DFT results

compound  symmetry  system  method  remark  formation enthalpy [eV]
TiW2HfSi4  Pmm2  neutral Ti-on-W antisite (site 1 of 2), 32-atom cell, from the pure elements  rSCAN  doubtful: it includes the strain energy of another functional's geometry  -0.91
monoclinic MoNbZr₂C₄  #12  neutral C vacancy (next to 2 Mo, 1 Nb and 3 Zr), 32-atom cell, chemical potentials of the pure elements  PET-OMat-S (machine-learned potential)  -  0.13
ZrSeTe  P3m1  neutral Se interstitial, 27-atom cell, from the pure elements  PBE+D3(BJ)  -  1.68
Cu2InAlSe4  I-4  neutral Cu vacancy (site 2 of 2), 32-atom cell, from the pure elements  DFT (PBE)  -  0.41
Ga5AlN3P3  P3m1  neutral Ga vacancy (site 5 of 5), 48-atom cell, from the pure elements  DFT (PBE)  doubtful: it includes the strain energy of another functional's geometry  4.09
zincite (ZnO)  -  neutral interstitial H, O-rich limit, 36-atom supercell  revPBE  doubtful: it includes the strain energy of another functional's geometry  1.78
tetragonal AlInLi₂S₄  #82  neutral In antisite on the Al site, 32-atom cell, chemical potentials of the pure elements  r2SCAN+D3(BJ)  doubtful: it includes the strain energy of another functional's geometry  1.45
tetragonal Ti₅SiN₈  #82  neutral native N interstitial, 28-atom cell, chemical potentials of the pure elements  r2SCAN meta-GGA  -  1.93
monoclinic GaIn₂As₃  #8  neutral As vacancy (site 1 of 6), 36-atom cell, chemical potentials of the pure elements  r2SCAN+rVV10  doubtful: it includes the strain energy of another functional's geometry  2.83
tetragonal AgZnPt₂  #123  neutral Pt vacancy, 32-atom cell, chemical potentials of the pure elements  PET-OMat-S (machine-learned potential)  -  1.02
antifluorite PtK₂Cl₆  -  neutral Cl vacancy, 36-atom cell, chemical potentials of the pure elements  DFT (PBE)  doubtful: it includes the strain energy of another functional's geometry  1.65
trigonal Ta₄CN  #164  neutral N antisite on the C site, 24-atom cell, chemical potentials of the pure elements  PET-OMat-S (machine-learned potential)  -  -0.79
hexagonal ZnTa₄SiC₂  #187  neutral native Ta interstitial, 32-atom cell, chemical potentials of the pure elements  DFT (PBEsol)  -  0.64
hexagonal CuLa₃GeSe₇  #173  neutral native Cu interstitial, 24-atom cell, chemical potentials of the pure elements  MACE-MPA-0+D3(BJ) (machine-learned potential)  -  0.81
LiNbO3-type FeScO₃  -  neutral Fe vacancy, 40-atom cell, chemical potentials of the pure elements  DFT (PBE)  -  2.87
ScSbSeTe2  -  neutral Te-on-Sb antisite in a sheet, 35-atom cell, from the pure elements  r2SCAN+rVV10  doubtful: it includes the strain energy of another functional's geometry  1.27
ε-TaN  #189  neutral Ta vacancy (6-fold site), Ta-rich limit, 36-atom supercell  DFT (PBE)  doubtful: it includes the strain energy of another functional's geometry  3.60
Ga2AlPAs2  P3m1  neutral Ga-on-As antisite (next to 4 Ga), 24-atom cell, from the pure elements  PET-MAD-S 1.6+D3(BJ) (machine-learned potential)  -  2.20
Zr₂CS MAX phase  -  neutral C vacancy, 32-atom cell, chemical potentials of the pure elements  PET-MAD-S 1.6 (machine-learned potential)  -  2.74
monoclinic InScN₂  #6  neutral Sc vacancy (site 2 of 3), 24-atom cell, chemical potentials of the pure elements  r2SCAN meta-GGA  -  9.67
Co4GeSi3  R3  neutral Co-on-Ge antisite, 32-atom cell, from the pure elements  DFT (PBEsol)  doubtful: it includes the strain energy of another functional's geometry  1.36
trigonal MgGeN₂  #156  neutral Mg antisite on the Ge site, 36-atom cell, chemical potentials of the pure elements  PBE+D3(BJ)  doubtful: it includes the strain energy of another functional's geometry  0.24
half-Heusler SnCuMg  -  neutral Sn vacancy, 24-atom cell, chemical potentials of the pure elements  revTPSS  doubtful: it includes the strain energy of another functional's geometry  2.58
Ga2Al3P4As  Cm  neutral Ga vacancy (next to 3 As and 1 P), 30-atom cell, from the pure elements  DFT (PBEsol)  doubtful  3.32